According to r²SCAN, an O atom (bonded to 3 In and 1 Zn; 2.83 Å from the defect) at an O vacancy holding one H (charge +1; as H on metal; the missing O was bonded to 2 In and 2 Zn; nearest metals Zn at 2.0 Å, Zn at 2.0 Å, In at 2.1 Å, Zn at 3.2 Å and Ga at 3.3 Å) in a-InGaZnO4 model prepared by cooling at 270 K/ps (remark: such values missed their lab check; a learned potential made the glass; includes a lasting rearrangement of the glass) has a quadrupole coupling C_Q of ¹⁷O of 2.49 MHz and a field-gradient asymmetry η of 0.85.
According to scalar-relativistic ωB97M-V, the strontium–lead neutral-atom pair in isolation (lowest-energy electronic solution found, head-on encounter, energy as E_CM) (remark: not checked against measurements) has a distance of closest approach (at 300 eV) of 0.989 Å, a distance of closest approach (at 1000 eV) of 0.734 Å and a distance of closest approach (at 3000 eV) of 0.531 Å.
At the GGA-PBEsol level, Nb5Se4 [I4/m] (DFT-r2SCAN optimised crystal structure) shows a ballistic conductance per area (across the (001) plane) of 0.446 ×10¹⁵ S/m², a ballistic conductance per area (across the (100) plane) of 0.311 ×10¹⁵ S/m², a ballistic conductance per area (across the (110) plane) of 0.302 ×10¹⁵ S/m², a ballistic conductance per area (across the (101) plane) of 0.436 ×10¹⁵ S/m² and a ballistic conductance per area (across the (111) plane) of 0.424 ×10¹⁵ S/m².
According to GGA-PBEsol, wurtzite-type GaN with lutetium substituted on 33.3% of the cation sites ((0001) thin film under -2% biaxial strain, one quasirandom Ga32Lu16N48 supercell) (remark: not checked against measurements) has a longitudinal sound speed along c at open circuit of 5.79 km/s.
At the optB88-vdW//r2SCAN+rVV10 level, MoCl5 adsorbed on a full inhibitor layer of bis(dimethylamino)dimethylsilane (bound by SiMe2(NMe2)2 → SiC6H17N2* + ½ H2; 2.0 per nm²), less one molecule per cell, on bare Mo(110) (1.54 nm² cell) (remark: not checked against measurements; its electronic state is in doubt; the inhibitors move aside, over an unknown barrier) shows a molecular adsorption energy (negative if bound) of -6.38 eV.
At the DD-r2SCAN level, a S-for-C substitution (S_C) in 3C-silicon carbide [F-43m] (lowest-energy configuration for each charge state) (remark: not checked against measurements) shows a relaxation volume (charge +2, Fermi level at the valence band top) of 9.5 Å³, a relaxation volume (charge +2, Fermi level at the conduction band bottom) of 8.9 Å³, a slope of the formation energy with tensile biaxial strain in the (001) plane (charge +2, Fermi level at the valence band top) of -187 meV/% and a slope of the formation energy with tensile strain under uniaxial stress along [110] (charge +2, Fermi level at the valence band top) of -99 meV/%.
At the r2SCAN+rVV10//rev-vdW-DF2 level, dissociation of adsorbed TiI into adsorbed Ti and adsorbed I on N/Ti-terminated TiN(100) (remark: this method puts whole depositions too far uphill) shows a reaction energy (each species adsorbed separately) of 1.15 eV.
At the r2SCAN+rVV10 on rescaled rev-vdW-DF2 geometries level, O out-diffusion at the Rh(111) surface (surface coverage of 10.6 O atoms per nm², 6 per supercell, most weakly adsorbed atom going from its most favorable site no deeper than 2.15 Å to its most favorable surface site, the rest left on the surface) (remark: not checked against measurements; the slab may have a lower magnetic state; the saddle leads to a state with a displaced host atom) shows an overall barrier (without zero-point energy) of 0.53 eV.
According to GGA-PBEsol, diffusion of the Mo self-interstitial along the (211) twin boundary in C11b MoSi2 (remark: not checked against measurements; the defect's lowest form includes an antisite, and might come apart) has a segregation energy from the same defect in bulk MoSi2 (negative if bound) of -5.25 eV.
According to HSE06 ΔSCF on r2SCAN+rVV10 geometries, a surface O atom (bonded to 2 Si, and to Ru of the adsorbate; 2.1 Å below the adsorbate-free surface's top heavy atom) beside the adsorbed product of the step O-Ru(C5H5)* + H2 → O-RuH* + CpH (earlier: RuCp2 binds at O-H and loses Cp as CpH) on α-cristobalite SiO2(101) surface with 4.9 single silanol groups per nm² (surface coverage 0.61 nm⁻²) (remark: its lab check passed, but had no case like this; the product may have lower forms) has a core-level O 1s binding energy (from the vacuum level of the adsorbate-free surface, calibrated to one measured line) of 537.88 eV and a core-level O 1s binding-energy shift (relative to the substrate's own line) of -0.08 eV.
At the r2SCAN+rVV10 level, one Cu atom on free-standing pristine monolayer 1T-TiS2 (at the transition state for passing through) shows a deformation energy of the sheet of 2.51 eV.
According to r2SCAN + Boltzmann transport with electron-phonon scattering, B2 YRh [Pm-3m] (remark: this method missed its lab check on Hall coefficients for a constant mean free path; may not be converged) has an ordinary weak-field Hall coefficient at 295 K (negative if electron-like) of 0.926 ×10⁻¹⁰ m³/C and a phonon-limited Hall mobility at 295 K of 17 cm²/(V s).
At the rev-vdW-DF2 on r2SCAN+rVV10 geometries level, one Sc atom on substrate-free monolayer 1H-WS2 with one vacant W site (remark: the same calculation in r2SCAN+rVV10 missed its lab check) shows a binding energy (at its deepest site, against the free atom, positive if bound) of 10.44 eV and an energy relative to an adatom on the pristine sheet (at its deepest site) of -8.63 eV.
According to r2SCAN-D4//ωB97X-D3(BJ), the gas-phase dissociative ionization e⁻ + MoO2(Me-amd) → MoO2 + Me-amd⁺ (rearranged) + 2 e⁻ (Me-amd: N,N'-dimethylacetamidinato) (remark: not checked against measurements) has a thermochemical threshold energy at 0 K of 13.15 eV.
According to rev-vdW-DF2//r2SCAN+rVV10, the etch step (*Ge)2GeCl2 + Cl(g) → (*Ge)GeCl3 + *Ge• (Cl• breaking the Ge-Ge back bond; once the site has reacted with 1 Cl2) on germanium (100)-(2×1) with a single chlorine on each dimer atom (cell area 1.28 nm²) (remark: not checked against measurements; includes the strain of a crowded layer; its electronic state is in doubt; the path was followed in a higher electronic state; without the halogen atom's spin-orbit coupling) has a reaction energy (from the separated reactants to the product) of -2.22 eV.
According to harmonic transition-state theory on r2SCAN+rVV10//rev-vdW-DF2, the surface reaction CNH2_ads → NH2_ads + C_ads at the Co/Si-terminated (100) surface of CoSi (remark: the same calculation in rev-vdW-DF2 missed its lab check on barriers; the slab's lower magnetic state isn't used) has a log10 of the forward rate constant in s⁻¹ (200 °C) of -1.1, a log10 of the forward rate constant in s⁻¹ (300 °C) of 1.3 and a log10 of the forward rate constant in s⁻¹ (400 °C) of 3.0.
At the r2SCAN+rVV10 level, neodymium-doped tetragonal HfO2 (space group P42/nmc) with Nd on 6.25% of its cation sites and compensating vacancies on 1.56% of its O sites (on a (001) polar-phase template at -2% epitaxial strain, in its own energetically favored orientation, one Hf30Nd2O63 quasirandom configuration) (remark: not checked against measurements; the tetragonal cell is distorted, and is tetragonal only on average) shows a mean optical permittivity of 4.73.
At the HSE level, the Au-N pair (Au_Si–N_Si) in diamond cubic silicon [Fd-3m] (charge +1, spin 1/2, about C1 symmetry, nucleus: Si with 4 Si at 2.32 to 2.36 Å, 6.09 Å from the atom with the most spin) (remark: the isotropic part lacks core polarization) shows a principal ²⁹Si hyperfine value (smallest in size) of -5.21 MHz, a principal ²⁹Si hyperfine value (middle in size) of -6.43 MHz and a principal ²⁹Si hyperfine value (largest in size) of -20.4 MHz.
At the rev-vdW-DF2 level, the band of the antisymmetric Mo-F stretch of F bonded to Mo (mixed with the bend of OH bonded to two Al; the lower in wavenumber of 2 such; one mode per cell) at the reacting site after the step O-H* + MoF6 → O-MoF5* + HF on hydroxylated α-Al2O3(0001) surface with 15.3 bridging OH groups per nm² (simulation cell of 1.4 nm²) (remark: the product may have lower forms) shows a mean length of the stretching bonds of 1.895 Å.
According to rev-vdW-DF2, SiH* → H* + Si* on Cu(111) (remark: this method missed its lab check) has an activation barrier from the adsorbed reactant of 0.45 eV.
According to rev-vdW-DF2, an adlayer of Me-amd on Al/Ni-terminated NiAl(110) (0.94 nm² cell, Me-amd: N,N'-dimethylacetamidinate) has a work function (4.3 per nm²) of 2.29 eV and a mean Bader charge per adsorbate (4.3 per nm²) of -0.96 e.
At the GGA-PBEsol level, polar orthorhombic (Pca21) ZrO2 with Ge on 6.25% of the cation sites ((001) film at -3% biaxial strain, one quasi-random Zr30Ge2O64 cell, uniform polarization reversal with the polar and spacer layers swapping roles) (remark: the same calculation in r2SCAN+rVV10 missed its lab check; real films switch at far lower fields) shows an intrinsic coercive field from the path's steepest slope (forward) of 7.3 MV/cm and an intrinsic coercive field from the path's steepest slope (backward) of 7.3 MV/cm.
According to transition-state theory with Eckart tunneling on r2SCAN-D4//ωB97X-D3(BJ), the gas-phase oxidative addition of SiH4 to IrCl(CO)3 to form IrH(SiH3)Cl(CO)3 (remark: the same calculation in ωB97M-V missed its lab check on rates; may be far slower at low pressure) has a log10 of the rate constant in cm³ molecule⁻¹ s⁻¹ (100 °C, high-pressure limit) of -14.2, a log10 of the rate constant in cm³ molecule⁻¹ s⁻¹ (200 °C, high-pressure limit) of -13.9, a log10 of the rate constant in cm³ molecule⁻¹ s⁻¹ (300 °C, high-pressure limit) of -13.7 and a log10 of the rate constant in cm³ molecule⁻¹ s⁻¹ (400 °C, high-pressure limit) of -13.6.
At the HSE level, wurtzite-type ZnO with beryllium substituted on 8.33% of the cation sites (zero pressure, one Zn44Be4O48 SQS) (remark: this method missed its lab check) shows a calculated band gap (counting any defect levels) of 2.8 eV.